Calculated properties

Compound	Case	Functional	Remark	Result
amorphous SiO2 with 4.1 OH groups/nm²	C atom (in C8H18MoN2; bonded to 3 H and C; one of 6 alike) of the adsorbed product of the step O-H* + O-Mo(NtBu)2(NMe2)* → (O)2Mo(NtBu)2* + HNMe2 (earlier: Mo(NtBu)2(NMe2)2 binds at O-H and loses NMe2 as HNMe2), adsorbate coverage of 0.69 per nm²	HSE06 ΔSCF on r²SCAN+rVV10 geometries	its lab check passed, but had no case like this; one small patch, and a learned potential made the glass; the surface is metastable, as it has a lower form; the product may have lower forms	C 1s binding energy (referenced to the vacuum level of the adsorbate-free surface, calibrated to one measured line) 290.03 eV
monoclinic (P21/c) ZrO2 with Ca on 3.12% of the cation sites and compensating vacancies on 1.56% of the O sites	clamped to the polar phase's (001) plane at -1% biaxial strain, in its own lowest orientation, one quasi-random Zr31CaO63 cell	r²SCAN+rVV10	not checked against measurements	energy difference from the polar Pca2_1 film, E − E_film(Pca2_1) -20.3 meV per formula unit
thermal ALD of RhSi on Si-terminated MnP-type RhSi(011) (axes b < a < c) from Rh(acac)3, then SiH4, then H2	doses: 10 Pa for 2 s then 100 Pa for 10 s then 100 Pa for 10 s, with 5 s purges, acac: acetylacetonate	a mean-field microkinetic model on r²SCAN+rVV10//rev-vdW-DF2 (worse than guessing on published processes)	this model missed its lab check; growth from the precursor alone may be false; the model has no sink for the precursor's carbon, so any that stays limits growth; no growth of RhSi, with solid SiO2 favoured; that may be false, as this functional puts deposition too far uphill	net Rh gain per ALD cycle at a substrate temperature of 300 °C 0.096 atoms/nm²; net Si gain per ALD cycle at a substrate temperature of 300 °C 0.13 atoms/nm²
stack of MoS2, MoS2 and WS2 (bottom to top) in AbA CaC BcB stacking	site order bottom to top, uppercase = anion, coherently strained layers	HSE06 on r²SCAN+rVV10 geometries	not checked against measurements	E_VBM(Γ) − E_vac (top side) -5.708 eV; VBM weight on layer 1 from the bottom 18 %; VBM weight on layer 2 from the bottom 52 %; VBM weight on layer 3 from the bottom 30 %; vacuum-aligned CBM at K (top-side vacuum reference) -4.153 eV; layer-projected weight of the conduction band minimum (CBM) on layer 1 from the bottom 0.00 %
the gas-phase ion-pair formation e⁻ + RuBr → Ru⁺ + Br⁻ + e⁻	-	PBE0-D3(BJ)//ωB97X-D3(BJ)	not checked against measurements; an atom's spin-orbit lowering may be too small	0 K thermochemical limit for the reaction 7.29 eV
clean RuAl(110) surface	C atom (in C4F3; bonded to F and 2 C, and to Ru of the surface) of reacted hexafluorobutadiene (split into 3 × F (on Al and Ru) and C4F3 (on Al and Ru)), adsorbate coverage of 1.00 per nm²	RPBE ΔSCF on r²SCAN+rVV10 geometries	its lab check passed, but had no case like this; other products may be lower	binding energy of the C 1s photoemission line (zero at the Fermi level, calibrated using one measured line) 286.28 eV
amorphous In-Ga oxide (In:Ga = 3:1)	O atom (bonded to 3 In and 1 Ga; 2.75 Å from the defect) at an O vacancy holding one H (charge -1; as H on metal; the missing O was bonded to 1 In and 2 Ga; nearest metals Ga at 1.8 Å, In at 2.0 Å, Ga at 2.7 Å, Ga at 3.0 Å and Ga at 3.5 Å)	LAK on r²SCAN geometries	such values missed their lab check; a learned potential made the glass; it may ionize in a larger cell; metals trap two of the electrons, and in HSE06 such forms are almost never as stable as charge +1	¹⁷O C_Q 3.05 MHz
bare W(110)	reaction [C2H5O]* + Hf(MeCp)2Me(OMe) → Me* + [C2H5O]Hf(MeCp)2(OMe) (Hf(MeCp)2Me(OMe) = methoxo(methyl)bis(methylcyclopentadienyl)hafnium) at a full inhibitor layer of ethanol (bound by EtOH → C2H5O* + ½ H2; 6.7 per nm²), less one molecule per cell,, 1.48 nm² cell, gas at 10 Pa	transition-state theory on rev-vdW-DF2//r²SCAN+rVV10	not checked against measurements; a higher saddle may lie on the way; an inhibitor lifts off the surface, over an unknown barrier; from a constrained structure, not a true saddle; includes a rearrangement of the surface; the reference layer relaxed to a lower form; the top may be a constrained point on the way into the layer; with estimated vibrations	log10 of the rate constant from the adsorbed state in s⁻¹ at 250 °C -14.6
gaseous Co(MeCp)(CO)	name: carbonyl(methylcyclopentadienyl)cobalt	ωB97X-D3(BJ)	-	Co Hirshfeld charge 0.14 e; total Hirshfeld charge of the CH₃C₅H₄ fragment -0.12 e; Hirshfeld (stockholder) charge of bound CO -0.03 e; Hirshfeld spin on Co 1.88; Hirshfeld spin population (N_α − N_β) of the CpMe moiety 0.14; sum of Hirshfeld spin populations on C and O of the carbonyl ligand -0.02
the gas-phase dissociative ionization e⁻ + Re(OH) → Re + OH⁺ + 2 e⁻	-	CCSD(T)//ωB97X-D3(BJ)	not checked against measurements; includes a large, rough spin-orbit shift	0 K thermochemical limit for the reaction 16.34 eV
free-standing HfO2 slab (parent phase: non-polar orthorhombic Pbcn, orientation: (001), cation layers: 2)	indexing cell: 4.9 × 5.7 × 5.2 Å, adsorbates: none	r²SCAN+rVV10	not checked against measurements; the film left that phase as it relaxed, and what it became depends on the search; the k-mesh can miss a band edge	ionisation energy (mean of both faces) 7.09 eV; electron affinity averaged over both surfaces 2.35 eV; computed VBM–CBM gap (counting any surface states) 4.75 eV
amorphous In-Ga-Zn oxide (In:Ga:Zn = 2:1:3)	Ga atom (bonded to 4 O; 3.70 Å from the defect) at interstitial H (charge +1; as a hydroxyl; nearest metals Zn at 2.3 Å, Zn at 2.4 Å, Ga at 2.5 Å, In at 2.9 Å and In at 2.9 Å)	HSE06 on r²SCAN geometries	such values missed their lab check; a learned potential made the glass	⁷¹Ga quadrupolar coupling constant C_Q 21.0 MHz